Simulation summary

formula & symmetry & case & functional & remark & result \\
\hline
Ni$_2$Al$_3$ & P$\bar{3}$m1, No. 164 & isolated [2$\bar{1}$$\bar{1}$0] wire in vacuum, 1.15 nm in diameter,, 31-atom Al$_{19}$Ni$_{12}$ repeat unit & RPBE on rescaled r2SCAN geometries & this method missed its lab check on elements' work functions & WF 4.12 eV \\
elemental silicon & - & substitutional Sb impurity complexed with a substitutional Au impurity, charge +1, spin 1/2, about Cs symmetry, nucleus: Si with 4 Si at 2.34 to 2.36 Å, 3.75 Å from the atom with the most spin & HSE & the ground state is unsure; the isotropic part lacks core polarization & isotropic HFCC of ²⁹Si -14.4 MHz; b(²⁹Si) (A∥ = a + 2b) -4.03 MHz \\
Si(OCH$_3$)$_4$ + HBr → SiBr(OCH$_3$)$_3$ + CH$_3$OH (gas-phase protonolysis) & - & - & transition-state theory with Eckart tunneling on PBE0-D3(BJ)//ωB97X-D3(BJ) & the same calculation in ωB97M-V missed its lab check on rates & log10 of the bimolecular rate constant in cm³/(molecule·s) at 100 °C (high-pressure limit) -23.5; log10 of the bimolecular rate constant in cm³/(molecule·s) at 200 °C (high-pressure limit) -21.4; log10 of the bimolecular rate constant in cm³/(molecule·s) at 300 °C (high-pressure limit) -20.0; log10 of the bimolecular rate constant in cm³/(molecule·s) at 400 °C (high-pressure limit) -19.0 \\
initially bare TiN(100), then modified (added Cl: 1.4 per nm²) & - & recoil ejection of TiCl from the surface, kick along the outward normal to the group TiCl as a whole, which has 5 Ti-N bonds to the surface and whose Ti lies 2.35 Å below the highest atom, 0.71 nm² cell at 0 K, one trajectory after a recoil of 8.739 eV & r2SCAN molecular dynamics & - & increase in potential energy at t = 153.86 fs 7.73 eV; increase in potential energy at t = 201.58 fs 7.54 eV \\
tantalum metal & Im$\bar{3}$m, No. 229 & freestanding 2.96 nm (111) film, at 300 K, for charge transport in the [1$\bar{2}$1] direction in a slab of 31 atomic planes & PBEsol on rescaled r2SCAN geometries & not checked against measurements; functionals differ widely on its moments & ballistic-limit G/W (chemical potential shift Δμ = -0.2 eV) 35.8 G₀/nm; ballistic-limit G/W (chemical potential shift Δμ = -0.1 eV) 32.6 G₀/nm; ballistic-limit G/W (chemical potential shift Δμ = +0.1 eV) 28.8 G₀/nm; ballistic-limit G/W (chemical potential shift Δμ = +0.2 eV) 27.9 G₀/nm \\
gaseous LaCl3(thf) & - & name: trichloro(tetrahydrofuran)lanthanum & binary-encounter-Bethe (BEB) theory on Hartree-Fock orbitals with an ωB97M-V threshold & not checked against measurements & total ionization cross section at an incident electron energy of 12 eV 0.469 Å²; total ionization cross section at an incident electron energy of 15 eV 3.44 Å²; total ionization cross section at an incident electron energy of 20 eV 8.88 Å²; total ionization cross section at an incident electron energy of 30 eV 16.5 Å²; total ionization cross section at an incident electron energy of 50 eV 23.2 Å²; total ionization cross section at an incident electron energy of 70 eV 24.6 Å² \\
disilicon dinitride oxide & Cmc2$_1$, No. 36 & Cr atom occupying a Si lattice site, total spin moment of 3 μB in the -3 charge state and 4 μB in the -4 charge state & DD-r2SCAN & one charge is never the lowest (negative U); the same atoms are lower as another defect; the spin is unsure; an unsure charge correction; such barriers missed their lab check, and real ones can be far lower & classical electron capture barrier at charge -3 from the configuration coordinate diagram 0.02 eV; Marcus barrier for conduction-band electron capture by the -3 charge state 0.02 eV \\
platinum dialuminide & Fm$\bar{3}$m, No. 225 & Ni atom occupying an Al lattice site & PBEsol on r2SCAN geometries & not checked against measurements & heat of solution of nickel (references: bulk Ni and bulk Al) 1.44 eV \\
fourth transition state in the aqueous cleavage of the Si-H bond of SiH2(NH2)-H (a cluster model of hydrogen-rich nitride or polysilazane) by OH⁻ & - & 3 further explicit waters, etchant at 1 mol/L, associative path; at this point: Si-H breaks & ωB97M-V/SMD//B3LYP-D4 & - & Wiberg bond order between the central Si and the leaving H 0.23; IAO partial charge of the central Si 1.25 e; q$_{IAO}$(leaving H) -0.47 e \\
polar o-Hf$_{0.75}$Zr$_{0.25}$O$_2$ with 6.25% of the cations replaced by Ge & - & fully relaxed, one Hf$_{23}$Zr$_7$Ge$_2$O$_{64}$ SQS, uniform shift-across (SA) switching path through Pbcm, O passing through the cation planes & r²SCAN & the same calculation in r2SCAN+rVV10 missed its lab check; real films switch at far lower fields & homogeneous-switching coercive field from the path's steepest slope, forward 19.8 MV/cm; intrinsic coercive field from the maximum slope of the switching path, backward 19.9 MV/cm \\
second intermediate formed when H$_2$O$_2$, without breaking its O-O bond, cleaves the In-O bond of InF$_2$(H$_2$O)-OIn(OH)$_2$(H$_2$O) (cluster model of In$_2$O$_3$) in water & - & 3 further explicit waters, etchant at 1 mol/L, a path on which the metal first binds the new group; at this point: with the bond whole and a new group other than water on the metal & B3LYP-D4/C-PCM & - & In-O bond distance (bond to the leaving group) 2.165 Å \\
rutile stannic oxide & - & Cr atom occupying a Sn lattice site, total spin moment of 2 μB in the +2 charge state and 1 μB in the +1 charge state & HSE & the spin is unsure & mass-weighted displacement ΔQ between charge states +2 and +1 3.53 amu^½ Å; largest shift in atomic position between the relaxed +2 and +1 charge states 0.21 Å \\
beta-Ga2O3 & C2/m & P on O's site, on the O site with 4 Ga neighbours at a mean 2.01 Å, net spin 1 μB at charge +4 and 0 μB at charge +3 & HISS & it has rearranged away from the named sites; one charge is never the lowest (negative U); the same atoms are lower as another defect; an unsure charge correction; one vibration describes it poorly; the host also self-traps holes; such values missed their lab check & photoluminescence linewidth at 0 K for recombination of a valence-band hole with the defect in charge state +3 0.45 eV \\
AlN with dual cation substitution by In (4.17%) and Y (4.17%) in the layered-hexagonal (h-BN-type) phase, layers held planar & - & cell and ions relaxed to zero stress, single Al$_{44}$In$_2$Y$_2$N$_{48}$ SQS cell & GGA-PBEsol & not checked against measurements & relative energy with respect to the wurtzite phase 202.3 meV per formula unit \\
substitutional Si at the Ga dangling-bond site (three N neighbours) near the interface between SiO$_2$ and the polar faces of Al$_{0.25}$Ga$_{0.75}$N & - & 0.5 Å inside Al$_{0.25}$Ga$_{0.75}$N from interface 1, where its (0001) metal face meets SiO$_2$ & HISS & one site in one model; a metastable level in HSE06; the carrier is trapped on other atoms nearby; the same calculation in HSE06 missed its lab check & ε(0/-1) − E$_{VBM}$, Al$_{0.25}$Ga$_{0.75}$N 4.03 eV \\
amorphous ternary oxide containing indium and zinc in a mole ratio of 1 to 1 & - & hydroxyl's O at interstitial H (charge +1) & LAK on r2SCAN geometries & such values missed their lab check; a learned potential made the glass; some sites aren't minima in HSE06; some sites include a lasting rearrangement of the glass & absolute value of C_Q(¹⁷O), averaged over the 6 sites with 1 In + 2 Zn coordination 5.55 MHz; site-averaged ¹⁷O quadrupolar coupling magnitude abs(C_Q) over 4 sites bonded to 3 Zn 4.36 MHz \\
amorphous In-Ga-Zn-O (In:Ga:Zn = 4:1:1) & - & In atom (neighbours O at 2.14, 2.14, 2.15, 2.19 and 2.22 Å; H at 2.06 Å; nearest metal In at 3.19 Å; 2.06 Å from the defect) at an O vacancy holding one H (charge +1; as H on metal; the missing O was bonded to 3 In; nearest metals In at 2.1 Å, In at 2.2 Å, In at 2.2 Å, In at 3.0 Å and In at 3.5 Å) & r²SCAN & such values missed their lab check, which had only other elements; a learned potential made the glass & C_Q (e²qQ/h) of ¹¹⁵In 101 MHz; quadrupolar asymmetry parameter η$_Q$ 0.66 \\
clean platinum (111) surface & - & ordered monolayer of the alcohol C8H18O (R-OH → RO* + ½ H2, R = octyl), 5 molecules/nm², 1 per cell & optB88-vdW on rev-vdW-DF2 geometries & not checked against measurements & energy of reaction per attached molecule starting from the unfunctionalised substrate and the gas (negative if downhill) -0.51 eV \\
monoclinic HfO2 & P21/c & Ca on Hf's site next to Zr on Hf's site, charge -1, spin 1/2, about C1 symmetry, nucleus: Zr with 7 O at 1.95 to 2.30 Å, part of the defect, 3.83 Å from the atom with the most spin & DD-PBE0 on HSE06 geometries & this charge is never the stable one; the isotropic part is numerically unsure by about 3 MHz; the isotropic part lacks core polarization & isotropic hyperfine parameter a for zirconium-91 0.12 MHz \\
reaction Ni(acac)2(g) + 2 SiH2Cl2(g) → NiSi(s) + 2 Hacac(g) + SiCl2(g) + 2 HCl(g) & - & Hacac: acetylacetone (enol), acac: acetylacetonate & CCSD(T) with measured sublimation enthalpies and rev-vdW-DF2's formation energy of the solid & - & ΔH$_r$ at 298 K 1.69 eV \\
the reaction Rh(acac)(cod)* + O* → Rh(cyclo[CH2CH2CHCHCH2CHCHCH])(acac)* + OH* on Rh(211) & - & acac: acetylacetonate, cod: 1,5-cyclooctadiene & harmonic transition-state theory on r2SCAN+rVV10//rev-vdW-DF2 & the same calculation in rev-vdW-DF2 missed its lab check on barriers; an adsorbate's ring lies on the surface, and has nearly left its metal; the barrier may be far too high, as the path may not begin at the reactant's lowest pose; the slab's lower magnetic state isn't used & log10 of the backward rate constant in site⁻¹ s⁻¹ at 300 °C and unit coverages -9.7 \\
alpha-quartz silicon dioxide & P3$_2$21, No. 154 & Ga atom occupying a Si lattice site complexed with an As atom occupying a Si lattice site, spin-1/2 center with charge +1 and roughly C1 symmetry & PBEsol on HSE06 geometries & HSE06, which gave the structure, may spread the hole too far & summed spin population Σρ(As) 0.00 electrons; summed spin population Σρ(Ga) -0.01 electrons; summed spin population Σρ(O) 1.02 electrons; summed spin population Σρ(Si) -0.01 electrons \\
Zn$_2$SnO$_4$ (P$_{4122}$) with 6.25% of the Zn sites occupied by Ga (1.5×10²¹ cm⁻³) & - & neutral dopants periodically arranged on sites of symmetry 2 with 6-fold oxygen coordination, undoped lattice constants from r2SCAN, SOC omitted & TASK on r2SCAN geometries & not checked against measurements; another form is close in energy, and other methods may prefer it & electron–dopant coupling strength (RMS matrix element × cell volume, Δk = 0.81 Å⁻¹, 1.69 eV from the CB edge) 22 eV Å³ \\
amorphous InGaZnO$_4$ with a low mass density of 5.24 g cm⁻³ & - & Zn atom (neighbours O at 1.94, 1.98 and 2.16 Å; H at 1.60 Å; nearest metal Zn at 2.86 Å; 1.6 Å from the defect) at an O vacancy with one H 2.8 Å away (charge -1; as H on metal; the missing O was bonded to 2 Ga and 2 Zn; the metals nearest to the vacant site are Ga at 1.5 Å, Ga at 1.6 Å, Zn at 2.5 Å, Zn at 2.8 Å and Ga at 3.6 Å) & r²SCAN & not checked against measurements; a learned potential made the glass; metals trap two of the electrons, and in HSE06 such forms are almost never as stable as charge +1; without the cell's charged background, about 0.2 eV higher per unit of positive charge; with the core hole its sign may differ & Zn 1s binding energy shift in the initial-state approximation, relative to the Zn mean in the pristine film -0.06 eV; initial-state Zn 1s core-level binding energy shift relative to the same atom in the defect-free structure -0.09 eV \\
zirconium disilicide & Cmcm, No. 63 & Li atom occupying a Zr lattice site & r²SCAN & not checked against measurements & heat of solution of lithium (references: bulk Li and bulk Zr) 2.46 eV \\
gallium(III) nitride & - & Si atom occupying a Ga lattice site complexed with a Cd atom occupying a Ga lattice site, charge 0, C1 symmetry, local vibrational mode: the 2nd highest of 10 found about its light atoms, mainly a stretch of N-Si & PBEsol at r2SCAN's lattice & the defect has a further local mode, which wasn't calculated; may lie within the host's longitudinal optical band & harmonic wavenumber 761 cm-1 \\
pristine Ru(0001) & - & band of the umbrella of CH3 bonded to three Ru (one mode per cell) at the reacting site after the step AlMe2(OiPr) → AlMe(OiPr)* + Me*, lateral cell size 1.0 nm² & r2SCAN+rVV10 & such values missed their lab check in r2SCAN+rVV10; the product may have lower forms & harmonic wavenumber 1189 cm-1; harmonic frequency of the deuterated isotopologue (D replacing H) 893 cm-1 \\
Nb & Im-3m & H-N pair (interstitial H and interstitial N), 108-site supercell, 2.58 Å apart, sharing 2 host neighbours, H beside 4 Nb, N beside 6 Nb & PBEsol on rescaled r2SCAN geometries & not checked against measurements; the interaction reaches far, so further shells and periodic images may matter & binding energy (positive for attraction) -0.097 eV \\
clean AlN(000$\bar{1}$) 2x2, Al adatom model & - & reaction B(C2H5)3(g) → B(C2H5)2* + C2H5* (dissociative adsorption; B(C2H5)2 goes to the N rest atom and C2H5 to the Al adatom) at an adatom and the nearest rest atom (bare Al and bare N), 1.00 nm² slab cell & HSE06-D3(BJ)//r2SCAN+rVV10 & r2SCAN+rVV10 missed its lab check on barriers & E$_a$ from the adsorbed state 0.43 eV; energy of the transition state above the separated reactants -1.55 eV; ΔE‡_rev 1.99 eV; effective energy barrier (largest climb from any state to any later state on the path) 0.43 eV \\
gaseous BiCl3 & - & name: bismuth trichloride & G0W0@ωB97X-D3(BJ)//ωB97X-D3(BJ) & not checked against measurements & E$_B$ of occupied level 8 (numbered from the HOMO, degenerate levels grouped) 25.9 eV \\
Cu & Fm-3m & cleavage through a sheet of Bi on Cu sites in the (111) plane, 18.09 Bi per nm² or 1 per primitive cell of the plane, neutral cell, cut between atomic planes 2.06 Å apart, with Bi on the relaxed surface after cleaving & r²SCAN & - & vacuum work function (of the face with Bi) 3.4 eV \\
antipolar orthorhombic (Pbca) HfO2 with La on 6.25% of the cation sites and compensating vacancies on 1.56% of the O sites & - & clamped to the polar phase's (001) plane at +3% biaxial strain, in its own lowest orientation, one quasi-random Hf30La2O63 cell & HSE06 on r2SCAN+rVV10 geometries & not checked against measurements & film energy relative to the polar orthorhombic phase (Pca2_1) film -8.8 meV per formula unit \\